First-principles data

DFT (PBEsol) predicts that AgIn$_{2}$NaTe$_{4}$ (I$\bar{4}$2m, tetragonal) has a calculated E$_{gap}$ of 0.2 eV.

MS-PBEl predicts that Ga3PBi2 (P4/mmm) has a N(E) within ~0.2 eV of E$_{F}$ of 0.461 states/eV per atom.

r²SCAN+SOC gives MoRu (P$\bar{3}$m1, trigonal) a N(E) within ~0.2 eV of E$_{F}$ of 0.992 states/eV per atom.

DFT (r2SCAN) predicts that In$_{2}$MgN$_{4}$Si (I$\bar{4}$2m, tetragonal) (+2.4% (001) biaxial strain) has a calculated E$_{gap}$ of 1.6 eV.

DFT (LDA) gives MgHfN2 (P3m1) a calculated minimum direct band gap of 3.142 eV.

HSE06+D3(BJ) gives V2Pt3S6Se4 (P3m1) (on the lattice of Nb2Pt3S6Se4) a largest single-site spin moment (m$_{max}$) of 1.372 μ_B.

hybrid DFT (HSE06) gives C$_{4}$MoSi$_{2}$Ta (P3m1, trigonal) (P3m1-type order, 30% pairs of dissimilar atoms) a N(E) within ~0.4 eV of E$_{F}$ of 0.288 states/eV per atom.

DFT (PBEsol) gives CSiTiV (P$\bar{3}$m1, trigonal) an elastic stiffness c33 of 359.7 GPa, an elastic stiffness c44 of 182.0 GPa, a Voigt-Reuss-Hill Poisson ratio ν$_{VRH}$ of 0.218, a longitudinal sound velocity v$_{l}$ (polycrystalline) of 8.812 km/s, an isotropic aggregate V$_{S}$ of 5.292 km/s and a Debye temperature derived from elastic moduli of 765.9 K.